## α-cristobalite SiO2(101) with 4.9 single silanols per nm², N atom (in a molecule with no bond to the surface; bonded to H and 2 C; donating an H bond to O) of intact adsorbed imidazole, coverage 0.61 per nm²
PBEsol ΔSCF on r2SCAN+rVV10 geometries results
remark: not checked against measurements
core-level N 1s binding-energy shift (relative to N bonded to H and 2 C in gaseous imidazole): -0.53 eV